At the r²SCAN level, interstitial F at the Σ3 (112)[1-10] symmetric tilt grain boundary in CsCl-type NiAl (one solute atom per 0.80 nm²) (remark: not checked against measurements) shows a segregation energy from an interstitial site in bulk NiAl (negative if bound) (most stable site) of -0.85 eV.

At the GGA-PBEsol level, the band of the Si-F stretch of F bonded to Si (the lower in wavenumber of 2 such; one mode per cell) on α-quartz SiO2(0001) with 9.7 F per nm² (computational cell 1.4 nm² in area) shows a mean length of the stretching bonds of 1.583 Å.